- silver iron titanium oxide (AgFeTi₃O₈) (Cm): PBE+U net magnetic moment μ 0.00 μB/atom
- CFI₃ (Pnma): r2SCAN+D3(BJ) (remark: doubtful) m_e* 1.95 m₀